Computed values

The neutral point defect W(Ni) (site 3 of 3) in WNi7 (P-6m2, no. 187) (24-atom cell, W-rich growth conditions) was studied in PET-OMAD-S (machine-learned potential), where its ΔEf equals 0.51 eV. Within DFT (PBEsol), the neutral point defect v(O) in MgLa2VO6 (R-3, no. 148) (30-site supercell, all Δμ = 0 relative to the elemental phases) is found to have a ΔEf of 5.51 eV. The neutral point defect Sn(i) in Sn3Ge8Si (Cm, no. 8) (36-site supercell, all Δμ = 0 relative to the elemental phases) was studied in DFT (PBEsol) (remark: doubtful), where its ΔEf equals 2.05 eV. The neutral point defect V(Ru) (next to 2 Al, 3 Ni, 3 Ru and 6 Ti) in Ti2Ru2NiAl (P3m1, no. 156) (36-site supercell, all Δμ = 0 relative to the elemental phases) was studied in SevenNet-l3i5 (machine-learned potential), where its ΔEf equals 2.24 eV. A neutral C vacancy (next to 4 Nb and 2 Ta) in TaNb4VC3 (P1) (36-atom cell, from the pure elements) was studied in hybrid DFT (HSE06) (remark: doubtful: it includes the strain energy of another functional's geometry), where its ΔEf equals 3.29 eV. Within PBEsol+D3, the neutral point defect Se(S) (site 2 of 5) in ordered Cd0.25Zn0.75S0.625Se0.375 (P3m1, no. 156) (48-site supercell, all Δμ = 0 relative to the elemental phases) (remark: doubtful: it includes the strain energy of another functional's geometry) is found to have a ΔEf of 0.40 eV. The neutral point defect V(Ti) (site 3 of 4) in Ti8CN3 (P-4m2, no. 115) (24-site supercell, all Δμ = 0 relative to the elemental phases) was studied in DFT (r2SCAN), where its ΔEf equals 4.63 eV. The neutral point defect V(Si) (site 3 of 4) in Ge7Si4C (Cm, no. 8) (36-site supercell, all Δμ = 0 relative to the elemental phases) was studied in DFT (r2SCAN), where its ΔEf equals 2.16 eV. The neutral point defect V(Sc) (next to 12 Al, 1 Hf and 3 Sc) in Sc3HfAl8 (P3m1, no. 156) (36-site supercell, all Δμ = 0 relative to the elemental phases) was studied in r2SCAN+SOC, where its ΔEf equals 2.86 eV. The neutral point defect V(Hf) (next to 12 Al, 1 Hf and 3 Sc) in ScHf3Al8 (P3m1, no. 156) (36-site supercell, all Δμ = 0 relative to the elemental phases) was studied in MS-PBEl (remark: doubtful: it includes the strain energy of another functional's geometry), where its ΔEf equals 2.32 eV. Within N12, the neutral point defect Li(i) in CaFeGaO4 (Cmcm, no. 63) (28-site supercell, all Δμ = 0 relative to the elemental phases) (remark: doubtful: it includes the strain energy of another functional's geometry) is found to have a ΔEf of -1.17 eV. The neutral point defect V(Ba) (next to 2 Al and 10 Ga) in ordered BaGa1.5Al0.5 (Fmmm, no. 69) (24-site supercell, all Δμ = 0 relative to the elemental phases) was studied in DFT (PBEsol), where its ΔEf equals 3.19 eV. Within rMS-RPBEl, a neutral Zr vacancy in Zr2VAl3 (R-3m) (24-atom cell, from the pure elements) (remark: doubtful: it includes the strain energy of another functional's geometry) is found to have a ΔEf of 2.91 eV. Within DFT (LDA), a neutral Sn vacancy in SnGeSi3 (C2/m) (30-atom cell, from the pure elements) is found to have a ΔEf of 1.73 eV. A neutral Te-on-Cu antisite in SrScCuTe3 (P21/m) (24-atom cell, from the pure elements) was studied in hybrid DFT (HSE06) (remark: doubtful: it includes the strain energy of another functional's geometry), where its ΔEf equals 1.73 eV. Within DFT (PBEsol), the neutral point defect Te(i) in In2HgTe2 (P-1, no. 2) (30-site supercell, all Δμ = 0 relative to the elemental phases) (remark: doubtful: a label or description may not fit the structure that was computed) is found to have a ΔEf of 0.12 eV. Within DFT (r2SCAN), a neutral Ge interstitial in CaPdRuGe2 (I-4m2) (25-atom cell, from the pure elements) is found to have a ΔEf of 3.65 eV. Within DFT (PBEsol), a neutral Rb-on-Cs antisite in CsRbK2Cl4 (P2/m) (32-atom cell, from the pure elements) is found to have a ΔEf of 0.02 eV. Within DFT (r2SCAN), the neutral point defect V(Mg) (next to 2 Cu, 1 Ir, 5 La and 4 Mg) in Mg4La2IrCu (Amm2, no. 38) (24-site supercell, all Δμ = 0 relative to the elemental phases) is found to have a ΔEf of 1.55 eV. A neutral Sb vacancy (site 3 of 7) in In4Ga4PSb7 (Pm) (32-atom cell, from the pure elements) was studied in DFT (r2SCAN), where its ΔEf equals 2.38 eV. Within hybrid DFT (HSE06), the neutral point defect V(At) (site 3 of 4) in CdAt3 (C2, no. 5) (32-atom cell, Cd-rich growth conditions) (remark: doubtful: it includes the strain energy of another functional's geometry) is found to have a ΔEf of 1.46 eV. Within hybrid DFT (HSE06), a neutral Ge vacancy (next to 4 Ni and 4 Pt) in Pt3Ni3Ge4 (Amm2) (30-atom cell, from the pure elements) (remark: doubtful: it includes the strain energy of another functional's geometry) is found to have a ΔEf of 1.94 eV. Within WC, a neutral Si vacancy (site 2 of 3) in Mg3GeSi4N8 (C2) (32-atom cell, from the pure elements) (remark: doubtful: it includes the strain energy of another functional's geometry) is found to have a ΔEf of 5.51 eV. Within DFT (PBEsol), the neutral point defect O(i) in Zr2AgIn (P4/mmm, no. 123) (32-site supercell, all Δμ = 0 relative to the elemental phases) is found to have a ΔEf of -3.52 eV. A neutral Ga interstitial in Ga3P2As (P3m1) (48-atom cell, from the pure elements) was studied in MACE-MPA-0+D3(BJ) (machine-learned potential), where its ΔEf equals 1.87 eV. A neutral O vacancy (6-fold site) in LaCuO3 (Imma) (40-atom cell, from the pure elements) was studied in DFT (PBEsol), where its ΔEf equals 1.40 eV. A neutral S vacancy (next to 2 Re) in Re3SnS4Te4 (R3m) (24-atom cell, from the pure elements) was studied in hybrid DFT (HSE06) (remark: doubtful: it includes the strain energy of another functional's geometry), where its ΔEf equals 2.72 eV. Within DFT (r2SCAN), the neutral point defect V(Hg) (site 1 of 3) in ordered Cd0.125Hg0.75Zn0.125S (P-42m, no. 111) (32-site supercell, all Δμ = 0 relative to the elemental phases) is found to have a ΔEf of 2.75 eV. The neutral point defect V(C) (next to 2 C) in GeSi8C3 (Pmm2, no. 25) (48-site supercell, all Δμ = 0 relative to the elemental phases) was studied in r2SCAN+rVV10 (remark: doubtful), where its ΔEf equals 1.47 eV. Within DFT (PBEsol), the neutral point defect V(Co) in CoNi3Cu4 (P4mm, no. 99) (32-site supercell, all Δμ = 0 relative to the elemental phases) is found to have a ΔEf of 1.30 eV. Within DFT (r2SCAN), a neutral P vacancy (site 3 of 5) in In6Al2P5As3 (P1) (32-atom cell, from the pure elements) is found to have a ΔEf of 2.76 eV. Within DFT (PBEsol), the neutral point defect V(Y) (next to 4 S and 2 Te) in Y3Te2S2 (P-1, no. 2) (35-site supercell, all Δμ = 0 relative to the elemental phases) (remark: doubtful: it relaxed to a cell whose proportions differ from the given one's by over 8%) is found to have a ΔEf of 3.04 eV.